First-principles data

DFT-HSE06 run on B1 magnesium oxide, Na_Mg-Na_Mg complex finished: μ_spin(q = 0) = 2 μ_B, μ_spin(q = -1) = 1 μ_B, μ_spin(q = -2) = 0 μ_B
r2SCAN with HSE06 band edges run on SrGeTeO6 [P312], interstitial Te (remark: further charges may be stable) finished: unpaired electron count at charge +4 = 0.00, unpaired electron count at charge +3 = 1, unpaired electron count at charge +2 = 0.00, unpaired electron count at charge +1 = 1, unpaired electron count at charge 0 = 0.00
DFT-r2SCAN run on (100) CdCu2SiSe2S2 surface [C2], half a plane of Cu termination above SeS finished: isotropic part of the surface stress tensor (positive for tension) = 0.0 N/m
r2SCAN with HSE06 band edges run on BaAs2O6 [C2/c], Si_As, Wyckoff position 4e (0, 0.53, 0.25), at the chemical potential limit most favorable to the defect (remark: further charges may be stable) finished: energy of defect formation with the Fermi level at the gap centre = 1.23 eV
DFT-r2SCAN run on Sc2In [P63/mmc], (10-10) surface, ending in half a plane of Sc over ScIn finished: E_vac − EF = 3.45 eV
r2SCAN with HSE06 band edges run on Zn2CaAs2 [P-3m1], Zn_i (remark: further charges may be stable) finished: unpaired electron count at charge +2 = 0.00, unpaired electron count at charge +1 = 1, unpaired electron count at charge 0 = 0.00
r2SCAN with HSE06 band edges run on coesite (SiO2) [C2/c], interstitial Li (remark: further charges may be stable) finished: ZPL energy for hole capture by the 0 charge state = 6.33 eV, dFC (hole capture, initial charge state 0) = 3.06 eV, average vibrational quantum for hole capture by a center of charge 0 = 66 meV, lower limit on the Huang–Rhys factor for hole capture by a center of charge 0 = 46.4, classical hole capture barrier (q = 0) = 0.87 eV, PL peak position for radiative hole capture by the 0 charge state = 3.26 eV
r2SCAN+rVV10 with HSE06 band edges run on ordered W0.875Mo0.125Se2 [P-6m2], Fe_W, Wyckoff site 3k, x = 0.83, y = 0.17, z = 0.5 finished: emission linewidth at 300 K for hole capture by the -1 charge state = 0.17 eV
r2SCAN+rVV10 run on (11-1) AuBaSbTe3 surface [P2_1/m], 2 Te termination above Au finished: calculated Eg,surf = 0.47 eV
r2SCAN+rVV10 with HSE06 band edges run on In2TeSe2 [I4_1md], Se_i (remark: further charges may be stable) finished: emission linewidth at 300 K for hole capture by the -2 charge state = 0.33 eV
r2SCAN+rVV10 run on (0001) arsenic triselenide surface [P-3m1], Se termination above As finished: surface energy γ = 0.17 J m-2
DFT-HSE06 run on BaMgO2 [P4/nmm], interstitial O (remark: further charges may be stable) finished: trap level Et − Ev (0/2-) = 2.58 eV, trap depth Ec − Et (0/2-) = 1.61 eV
r2SCAN+rVV10 run on (100) AlBiBa2S5 surface [Cmc2_1], AlBiBa2S5 termination above AlBiBa2S5, from the bulk band edges finished: electron affinity (EA) = 2.65 eV
DFT-HSE06 run on rutile TiO2 [P42/mnm], Al on Ti's site next to a vacancy of O (remark: sensitive to the host's soft mode) finished: pair binding energy for Fermi level at the host's own trapped hole's level (positive = bound) = 0.11 eV, pair binding energy for EF at midgap (positive = bound) = 0.15 eV, pair binding energy for Fermi level at the host's own trapped electron's level (positive = bound) = -0.08 eV, pair binding energy for neutral pair from neutral constituents (positive = bound) = 2.88 eV
r2SCAN+rVV10 run on (0001) ordered MoSe0.5S1.5 surface [P-6m2], S termination above Mo, S and Se, from the bulk band edges finished: E_vac − E_VBM = 5.44 eV
r2SCAN with HSE06 band edges run on C40 chromium disilicide [P6_222], v_Cr finished: trap level Et − Ev (2-/3-) = 0.84 eV, trap depth Ec − Et (2-/3-) = 0.54 eV
r2SCAN with HSE06 band edges run on Ag3P11 [Cm], Si_P, crystallographic site 4b, atomic coordinates (0.33, 0.28, 0.27) finished: trap level Et − Ev (0/-) = 0.04 eV, trap depth Ec − Et (0/-) = 1.40 eV
r2SCAN+rVV10 run on C7H3AgN2O6 [P21/c], (011) surface, ending in O (out of CO2) over O (out of C3O2), N, O, CH, H, CON, C, H, C3O (out of C3O2), CO (out of CO2) and CNH finished: outward displacement of the outermost O atoms relative to the slab centre = 0.06 angstrom
DD-RSH-CAM run on K3CO3F [R-3c], Sr_K (remark: further charges may be stable) finished: trap level Et − Ev (+/0) = 8.06 eV, trap depth Ec − Et (+/0) = 1.19 eV, trap level Et − Ev (0/-) = 8.44 eV, trap depth Ec − Et (0/-) = 0.80 eV
r2SCAN with HSE06 band edges run on AlZnPSe [R3m], v_P (remark: further charges may be stable) finished: unpaired electron count at charge +3 = 0.00, unpaired electron count at charge +1 = 0.00, unpaired electron count at charge 0 = 1, unpaired electron count at charge -1 = 0.00, unpaired electron count at charge -2 = 1, unpaired electron count at charge -3 = 0.00
r2SCAN with HSE06 band edges run on V2ZrCaO8 [I-4m2], Va_Zr (remark: further charges may be stable) finished: zero-phonon energy for electron capture at a centre of charge -1 = 2.16 eV, Franck–Condon relaxation energy on electron trapping by the -1 charge state = 1.93 eV
DFT-HSE06 run on (001) MnF5 surface [P2_1], half a plane of F termination above F, Mn, half a plane of F and F, from the bulk band edges (remark: The electron affinity lies outside the usual range, so it may be wrong) finished: E_vac − E_VBM = 11.51 eV
DFT-r2SCAN run on (101) RuGd3O7 surface [Cmcm], half a plane of O termination above O and O finished: surface energy γ = 1.18 J m-2
r2SCAN+rVV10 with HSE06 band edges run on ordered Mg0.25Cd0.5Zn0.25Se [I-4], N_Se, Δμ at the growth limit of lowest defect ΔHf finished: energy of defect formation with the Fermi level at the gap centre = 2.43 eV